r2SCAN predicts that barium zinc silver germanide (Ba<sub>4</sub>Zn<sub>3</sub>AgGe<sub>4</sub>) [No. 121] has a ΔH<sub>f</sub> of -0.51 eV atom⁻¹.
PET-OMat-S (machine-learned potential) predicts that SrLaAgSeTe<sub>2</sub> [No. 63] has a ΔH<sub>f</sub> of -1.38 eV atom⁻¹.
HSE06+D3(BJ) gives HfZrTiS6 [Cm] a ΔH<sub>f</sub> of -1.76 eV atom⁻¹.
LDA predicts that Ag<sub>2</sub>Al<sub>2</sub>STe<sub>3</sub> [No. 5] (remark: doubtful: it includes the strain energy of another functional's geometry) has a ΔH<sub>f</sub> of -0.39 eV atom⁻¹.
r2SCAN predicts that Pb2HfZrO6 [P1] has a ΔH<sub>f</sub> of -2.74 eV atom⁻¹.
SCAN gives yttrium rhodium telluride (YRhTe) [No. 216] (remark: doubtful: it includes the strain energy of another functional's geometry) a ΔH<sub>f</sub> of -1.29 eV atom⁻¹.
HSE06 gives LiCu<sub>3</sub>SSe [No. 156] a ΔH<sub>f</sub> of -0.43 eV atom⁻¹.
rVV10 predicts that Po3SeS5 [P1] has a ΔH<sub>f</sub> of -0.09 eV atom⁻¹.
LDA gives yttrium copper sulfide (Y<sub>3</sub>CuS<sub>6</sub>) [No. 2] a ΔH<sub>f</sub> of -1.71 eV atom⁻¹.
TM predicts that LaIrGeN [P4/nmm] has a ΔH<sub>f</sub> of -0.97 eV atom⁻¹.
HSE06 gives NbSi2C3 [P3m1] (remark: doubtful: it includes the strain energy of another functional's geometry) a ΔH<sub>f</sub> of 0.00 eV atom⁻¹.
r2SCAN gives CaAl2ZrO6 [R3] a ΔH<sub>f</sub> of -3.39 eV atom⁻¹.
SCAN+rVV10 predicts that ZnPb2Br5Cl [Cm] (remark: doubtful: it includes the strain energy of another functional's geometry) has a ΔH<sub>f</sub> of -1.14 eV atom⁻¹.
r2SCAN gives potassium magnesium cadmium antimonide (K<sub>2</sub>MgCdSb<sub>2</sub>) [No. 115] a ΔH<sub>f</sub> of -0.64 eV atom⁻¹.
HSE06 gives Zr<sub>3</sub>Si<sub>3</sub>N<sub>8</sub> [No. 166] a ΔH<sub>f</sub> of -1.03 eV atom⁻¹.
rVV10 predicts that AsAt3 [R-3] has a ΔH<sub>f</sub> of -0.30 eV atom⁻¹.